## Na4SnS4 [P-421c]
HSE06 results
calculated smallest valence-to-conduction band separation at the same k-point: 3.21 eV